Calculated properties

Cd$_{4}$S$_{4}$SeZn in R3m | DFT (PBEsol) (remark: doubtful) | mean electronic relative permittivity: 6.657 | long-wavelength refractive index (mean over directions): 2.580
MgSe$_{3}$Te$_{2}$Zn$_{4}$ in Cm | DFT (PBEsol) (remark: doubtful) | mean electronic relative permittivity: 7.469 | long-wavelength refractive index (mean over directions): 2.733
KTe in Pbam, constrained to the RbTe lattice | DFT (PBEsol) (remark: doubtful) | mean electronic relative permittivity: 7.040 | long-wavelength refractive index (mean over directions): 2.653
LiMgNaS$_{2}$ in I-4m2 | DFT (PBEsol) | mean electronic relative permittivity: 4.049 | long-wavelength refractive index (mean over directions): 2.012 | birefringence (extraordinary less ordinary index): -0.060